formula; symmetry; case; theory; remark; result
a-SiO₂ slab with 4.1 surface OH per nm²; -; "reaction O-H* + MoO2Cl2 → O-MoO2Cl* + HCl at a full inhibitor layer of bis(dimethylamino)dimethylsilane (bound by SiMe2(NMe2)2 + H* → SiC4H12N* + C2H7N; 2.1 per nm²), less one molecule per cell,, 1.45 nm² supercell"; r²SCAN+rVV10; "not checked against measurements; a higher saddle may lie on the way; an unconfirmed saddle; one patch of a glass that a learned potential made; the reference layer relaxed to a lower form; the slab has a lower form"; "transition-state energy (relative to the separated reactants) 0.05 eV; activation barrier (from the adsorbed state) 0.76 eV"
the gas-phase dissociative ionization e⁻ + WF4Cl2 → WF4Cl⁺ + Cl + 2 e⁻; -; -; B2GP-PLYP-D3(BJ)//ωB97X-D3(BJ); not checked against measurements; thermochemical threshold energy at 0 K 11.77 eV
clean Ru(0001); -; "reaction [S]* + HfCl4 → Cl* + [S]HfCl3* at a full inhibitor layer of benzenethiol (bound by PhSH → C6H5* + S* + ½ H2; 1.9 per nm²), 1.57 nm² supercell"; r²SCAN+rVV10; an unconfirmed saddle; "reacting Hf-S distance at the transition state 2.59 Å; reacting Hf-Cl distance at the transition state 3.61 Å; reacting Cl-Ru distance at the transition state 3.20 Å"
free-standing brookite TiO₂(111) slab with 4 cation layers; -; indices in the a, b, c = 9.2, 5.4, 5.1 Å setting, adsorbate-free; r²SCAN+rVV10; "not checked against measurements; the k-mesh can miss a band edge"; electron affinity (from the bulk band edge, mean of both faces) 4.84 eV
α-alumina; -; Al-site P (P_Al), electrically neutral; PBEsol; -; "distance from P to O (the 3 nearest O) 1.79 Å; stretching force constant between P and O (the 3 nearest O) 3.6 eV/Å²; distance from P to O (the 4th to 6th nearest O) 2.31 Å; stretching force constant between P and O (the 4th to 6th nearest O) 0.9 eV/Å²"
Si(111):H with one H on every atop site; -; "band of the Si-H stretch of SiH bonded to three Si (the lower in wavenumber of 2 such; 2 modes per cell) at the reacting site after the step Si-H* + Hf(NEtMe)4 → Si-Hf(NEtMe)3* + HNEtMe, cell area 1.2 nm²"; r²SCAN+rVV10; the product may have lower forms; "harmonic wavenumber (intensity-weighted mean) 2118 cm-1; anharmonic wavenumber (Morse estimate) 2037 cm-1; harmonic wavenumber with D in place of H 1523 cm-1"
the reaction Ta(NH3)Cp(CO)2* → Ta(NH3)Cp(CO)* + CO* on N-terminated ε-TaN(10-11); -; -; r²SCAN+rVV10//rev-vdW-DF2; "the same calculation in rev-vdW-DF2 missed its lab check; a bond is so stretched that an adsorbate may be little more than its pieces; a pose with a barely broken bond is lower; the barrier may be far too high, as the path may not begin at the reactant's lowest pose; an earlier saddle may be higher"; activation barrier from the adsorbed reactant 0.40 eV
hexagonal Sn1 Y1 Zn1; P6₃/mmc; geometry optimized at the r²SCAN level; r²SCAN + SOC + Boltzmann transport with a constant mean free path; the same calculation in r2SCAN missed its lab check; "apparent carrier density from the size of the mean Hall coefficient at 295 K 0.421 ×10²² cm⁻³; Hall mobility at 295 K per nm of mean free path 2.63 cm²/(V s)"
AlI4 adsorbed on Al-terminated Al3Ta(110); -; -; optB88-vdW//rev-vdW-DF2; "the same calculation in rev-vdW-DF2 missed its lab check; a bond is so stretched that an adsorbate may be little more than its pieces; some starts fell apart, so it may be short-lived"; formation energy (against Al(s), HI(g) and H2(g)) -6.68 eV
first transition state in the aqueous cleavage of the Si-N bond of Si(NH2)-NH at a corner of the cage Si4(NH)6, whose other corners bear H (a cluster model of silicon nitride) by water (helped by H3PO4); -; "3 further explicit waters, etchant at 1 mol/L, associative path; at this point: Si-O forms"; ωB97M-V/SMD//B3LYP-D4; -; "Si-N Wiberg bond order (bond to the leaving group) 0.58; intrinsic atomic orbital charge on the central Si 1.72 e; intrinsic atomic orbital charge on the leaving N -0.97 e; Si-O Wiberg bond order (forming bond) 0.11"
a-HfO₂ slab with 6.7 surface OH per nm²; -; "tetrakis(dimethylamido)hafnium adsorbed on a full inhibitor layer of 1,3-dimethylimidazol-2-ylidene (bound by IMe + H* → C5H9N2*; 0.8 per nm²), A = 1.19 nm², P = 10 Pa"; transition-state theory on ωB97M-V//r²SCAN+rVV10; "not checked against measurements; crowded by its periodic images; one patch of a glass that a learned potential made; with estimated vibrations"; log10 of the equilibrium fractional coverage by the intact molecule, ignoring reactions (250 °C) -0.1
gas-phase reaction [Hf(OH)4]2 → 2 Hf(OH)4; -; -; CCSD(T)//PBE0-D3(BJ); not checked against measurements; dissociation enthalpy at 298 K 154.3 kJ/mol